Cs4KCd3F12 (space group Im-3m); r2SCAN; site moments (Cd) 0.08 μB
MoBa3O6 (space group P2_1/c, #14); r2SCAN; field gradient Vzz (Mo) 1.63 ×10²¹ V/m²; field gradient's asymmetry (Mo) 0.82; quadrupole coupling size (Mo) 0.865 MHz; highest NQR line (Mo) 0.236 MHz